Simulation summary

Task: estimate the transition-state theory on optB88-vdW//r2SCAN+rVV10 result for butylphosphonic acid adsorbed on clean W(110) (1.13 nm² surface unit cell, gas-phase pressure of 10 Pa) (remark: not checked against measurements).
Answer: log10 of the equilibrium fractional coverage by the intact molecule, ignoring reactions (250 °C) 0.0

Q: What does transition-state theory on rev-vdW-DF2//r2SCAN+rVV10 give for HfCl4 adsorbed on a full inhibitor layer of 3-hexyne (bound by hexyne → C6H9* + ½ H2; 3.3 per nm²), less one molecule per cell, on clean Mo(110) (1.54 nm² surface unit cell, gas-phase pressure of 10 Pa) (remark: not checked against measurements; it binds more strongly between the inhibitors; with estimated vibrations)?
A: The log10 of the equilibrium fractional coverage by the intact molecule, ignoring reactions (250 °C) is -9.2.

Q: What does transition-state theory on optB88-vdW//r2SCAN+rVV10 give for MoO2Cl2 adsorbed on a full inhibitor layer of butanoic acid (bound by nPrCOOH + OH* → C4H7O2* + H2O; 3.4 per nm²), less one molecule per cell, on amorphous SiO2 with 4.1 OH per nm² (1.45 nm² cell, gas at 10 Pa) (remark: not checked against measurements; one patch of a glass that a learned potential made; the slab has a lower form; with estimated vibrations)?
A: The log10 of the equilibrium fractional coverage by the intact molecule, ignoring reactions (400 °C) is -7.6.

Q: What does transition-state theory on r2SCAN+rVV10 give for (cyclopentadienyl)tris(dimethylamido)hafnium adsorbed on a full inhibitor layer of butanethiol (bound by BuSH → C4H9S* + ½ H2; 5.7 per nm²) on clean Ru(0001) (1.57 nm² surface unit cell, gas-phase pressure of 10 Pa) (remark: not checked against measurements; with estimated vibrations)?
A: The log10 of the equilibrium fractional coverage by the intact molecule, ignoring reactions (250 °C) is -9.4.

Q: What does transition-state theory on HSE06-D3(BJ)//r2SCAN+rVV10 give for trimethoxy(phenyl)silane adsorbed on a-HfO2 slab with 6.7 surface OH per nm² (1.19 nm² surface unit cell, gas-phase pressure of 10 Pa) (remark: not checked against measurements; includes a surface proton's move; one patch of a glass that a learned potential made)?
A: The log10 of the equilibrium fractional coverage by the intact molecule, ignoring reactions (250 °C) is -0.5.

Q: What does transition-state theory on r2SCAN+rVV10 give for H2O adsorbed on a full inhibitor layer of aniline (bound by aniline → C6H6N* + ½ H2; 4.5 per nm²) on pristine TiN(100) (1.78 nm² surface unit cell, gas-phase pressure of 10 Pa) (remark: this method missed its lab check on layers' densities and losses)?
A: The log10 of the equilibrium fractional coverage by the intact molecule, ignoring reactions (250 °C) is -0.6.

Task: estimate the transition-state theory on r2SCAN+rVV10 result for MoCl5 adsorbed on a full inhibitor layer of butanethiol (bound by BuSH + OH* → C4H9S* + H2O; 5.6 per nm²), less one molecule per cell, on Cu2O(100) with 5.6×10¹⁴ cm⁻² bridging OH (copper native oxide model) (1.43 nm² surface unit cell, gas-phase pressure of 10 Pa) (remark: not checked against measurements; with estimated vibrations).
Answer: log10 of the equilibrium fractional coverage by the intact molecule, ignoring reactions (400 °C) -1.5

Task: estimate the transition-state theory on optB88-vdW//r2SCAN+rVV10 result for (cyclopentadienyl)tris(dimethylamido)hafnium adsorbed on a full inhibitor layer of ethanethiol (bound by EtSH → C2H5S* + ½ H2; 6.1 per nm²) on clean Cu(111) (1.48 nm² surface unit cell, gas-phase pressure of 10 Pa) (remark: not checked against measurements; with estimated vibrations).
Answer: log10 of the equilibrium fractional coverage by the intact molecule, ignoring reactions (250 °C) -9.3

Task: estimate the transition-state theory on HSE06-D3(BJ)//r2SCAN+rVV10 result for H2 adsorbed on β-Si3N4(0001) with 6.0 OH and 6.0 NH per nm², carrying the product of Mo(CO)6 → Mo(CO)5* + CO (1.50 nm² cell, gas at 10 Pa) (remark: not checked against measurements; the slab has a lower form).
Answer: log10 of the equilibrium fractional coverage by the intact molecule, ignoring reactions (250 °C) -7.8

Q: What does transition-state theory on rev-vdW-DF2//r2SCAN+rVV10 give for H2 adsorbed on a full inhibitor layer of pyrrole (bound by pyrrole + OH* → C4H4N* + H2O; 2.7 per nm²) on a-Al2O3 slab with 7.2 surface OH per nm² (1.11 nm² surface unit cell, gas-phase pressure of 10 Pa) (remark: r2SCAN+rVV10 missed its lab check on layers' densities and losses; one patch of a glass that a learned potential made; the slab has a lower form)?
A: The log10 of the equilibrium fractional coverage by the intact molecule, ignoring reactions (250 °C) is -8.4.

Q: What does transition-state theory on r2SCAN+rVV10 give for tetrakis(dimethylamido)hafnium adsorbed on a full inhibitor layer of pyridine (bound by pyridine + H* → C5H6N*; 1.4 per nm²), less one molecule per cell, on a-TiO2 slab with 4.1 surface OH per nm² (1.46 nm² surface unit cell, gas-phase pressure of 10 Pa) (remark: not checked against measurements; one patch of a glass that a learned potential made; with estimated vibrations)?
A: The log10 of the equilibrium fractional coverage by the intact molecule, ignoring reactions (250 °C) is 0.0.

Task: estimate the transition-state theory on r2SCAN+rVV10 result for SiH4 adsorbed on Si(110) surface with each topmost Si atom capped by one hydrogen atom (1.25 nm² surface unit cell, gas-phase pressure of 10 Pa) (remark: not checked against measurements).
Answer: log10 of the equilibrium fractional coverage by the intact molecule, ignoring reactions (250 °C) -8.5